r²SCAN+rVV10 gives Fm-3m TiN(100) on R-3m RbHoS2(10-14) a shortest distance across of 2.47 Å and an interface dipole of 0.31 eV.

r²SCAN+rVV10 gives tetragonal ScVO$_4$(110) with a cubic LaSb(100) overlayer a shortest distance across of 2.44 Å and an interface dipole of -1.46 eV.

r²SCAN+rVV10 gives monoclinic TiS$_3$(001) with a hexagonal Cd(10-10) overlayer a shortest distance across of 3.00 Å and an interface dipole of -0.90 eV.

r²SCAN+rVV10 predicts that monoclinic Te$_2$O$_5$(001) with a CaCu5-type ThIr$_5$(0001) overlayer has a shortest distance across of 2.10 Å and an interface dipole of -1.10 eV.